Simulation summary

When an O atom (bonded to 3 In and 1 Ga; 3.78 Å from the defect) at interstitial H (charge +1; as a hydroxyl; nearest metals Ga at 2.3 Å, Zn at 2.5 Å, Zn at 2.7 Å, In at 2.8 Å and In at 3.5 Å) in a-InGaZnO₄ (cooling rate 270 K/ps) is calculated with r2SCAN (remark: not checked against measurements; a learned potential made the glass; includes a lasting rearrangement of the glass; without the cell's charged background, about 0.2 eV higher per unit of positive charge; with the core hole its sign may differ), the initial-state oxygen 1s core-electron binding energy minus its mean value in the film without defects is 0.07 eV and the initial-state O 1s core-level binding energy shift relative to the same atom in the defect-free structure is 0.06 eV.

We ran RPBE//rev-vdW-DF2 on atomic Si adsorbate/Co(0001) system (remark: the same calculation in rev-vdW-DF2 missed its lab check) and found that its E_f (vs. SiH₄(g), H₂(g)) is -0.11 eV.